Calculated properties

Q: What does HSE06 give for YBiNb2O8 in I-4?
A: The energy of mixing ΔE_mix (reference states: BiNbO4 and YNbO4, both in space group I41/a) is 4.113 meV atom⁻¹.